monoclinic In1 N5 Sc4 (C2/m), (001) plane strained biaxially by -0.8%; PBE; V/N: 11.7 Å3/atom
rhombohedral Al4C3, (11-20) plane strained biaxially by +3.6%; HSE06+D3(BJ); computed band gap: 1.85 eV [lab value: unstrained Al4C3 (R-3m): band gap 3.0 eV (approximate value)]